HSE06 run on cubic rubidium sodium thallium fluoride (Rb2NaTlF6) (Fm-3m, No. 225) finished: average volume per atom = 17.5 Å³/atom
r2SCAN run on orthorhombic intermetallic YFe3Co2 (Cccm, No. 66) finished: average volume per atom = 14.4 Å³/atom